TlPbTeBr [R3m], on the lattice of TlPbTeCl / hybrid DFT (HSE06) / calculated bandgap 1.25 eV
ScAsTe [P4/nmm] / DFT (PBEsol) / K_0 80 GPa
Cd2ZrO4 [Imma] / SevenNet-0 (machine-learned potential) (remark: without LO-TO splitting) / highest optical phonon frequency at Γ 599 1/cm
ZrBa₂Li₂Se₃S₂ [C2/m] / PET-OMat-S (machine-learned potential) / Voigt–Reuss–Hill shear modulus 23.59 GPa / Hill-averaged Young's modulus 58.70 GPa / maximum phonon frequency at Γ (simulation cell) 392.9 1/cm / ν (Hill average) 0.244 / polycrystalline P-wave velocity 3.989 km s⁻¹ / v_t (polycrystal) 2.320 km s⁻¹
PdAg₂Cu [I4/mmm] / PET-MAD-S 1.6 (machine-learned potential) / single-crystal elastic constant C44 76.30 GPa / ν (Hill average) 0.317 / polycrystalline P-wave velocity 4.177 km s⁻¹ / v_t (polycrystal) 2.163 km s⁻¹ / Debye temperature derived from elastic moduli 290.1 K
RbCsSb₂F₈ [C2] / SevenNet-l3i5+D3(BJ) (machine-learned potential) (remark: doubtful: it relaxed to a cell whose proportions differ from the given one's by over 8%) / Voigt–Reuss–Hill shear modulus 6.70 GPa / Hill-averaged Young's modulus 17.32 GPa / ν (Hill average) 0.293 / polycrystalline P-wave velocity 2.304 km s⁻¹ / v_t (polycrystal) 1.247 km s⁻¹ / Debye temperature derived from elastic moduli 153.3 K
Cu₅Sc [F4̄3m] / DFT (r2SCAN) / lattice parameter a 6.815 Å / ρ 7.613 g/cm^3 / average nearest-neighbor distance 2.539 Å
GaTaHf [P4/nmm] / SevenNet-l3i5 (machine-learned potential) (remark: doubtful: the cell is unstable against strain in DFT) / single-crystal elastic constant C11 118.0 GPa / single-crystal elastic constant C12 122.9 GPa / single-crystal elastic constant C13 96.76 GPa / single-crystal elastic constant C33 278.9 GPa / single-crystal elastic constant C44 48.22 GPa
CuV₃Ti₂ [R3̄m] / DFT (r2SCAN) / atomic volume 14.3 Å³/atom
Sc₂GeTe [R3m] / PET-MAD-S 1.6 (machine-learned potential) / atomic volume 23.6 Å³/atom
Ca2PtNiN [P4/mmm] / hybrid DFT (HSE06) / atomic volume 17.5 Å³/atom
YSc2Cu3O6 [C2/m] / MACE-MPA-0 (machine-learned potential) / Voigt–Reuss–Hill shear modulus 38.70 GPa / Hill-averaged Young's modulus 105.2 GPa / maximum phonon frequency at Γ (simulation cell) 634.3 1/cm / alloy formation enthalpy from the R3̄m parent compounds ScCuO₂ and YCuO₂ 16.84 meV per atom / ν (Hill average) 0.359 / polycrystalline P-wave velocity 6.184 km s⁻¹
AlLaLi₂O₄ [I4̄2m], +1.6% isotropic strain within the (110) plane / r²SCAN+D3(BJ) (remark: without LO-TO splitting) / highest optical phonon frequency at Γ 697 1/cm
AlInTe₃ [C2/m] / rVV10 / atomic volume 34.2 Å³/atom
InSrCsCl₆ [P312] / PET-MAD-S 1.6 (machine-learned potential) / atomic volume 37.0 Å³/atom
Cu₂SiCl₆ [R3] / r²SCAN+D3(BJ) (remark: without LO-TO splitting) / highest optical phonon frequency at Γ 391 1/cm